Computed values

We ran rev-vdW-DF2 on Si3H8 adsorbed on Si-terminated tetragonal MoSi2(112) precovered with 9.7 CO per nm² (1.24 nm² cell) (remark: the surface itself rearranges; the layer rearranges into a lower form than its reference; the layer has a lower arrangement that the search missed; may include a further rebuilding of the surface) and found that its shortest H–Si bond length between adsorbate and surface is 1.76 Å, its max. Si-H bond length (adsorbate) is 1.60 Å and its d(Si–Si) in the adsorbate is 2.35 Å.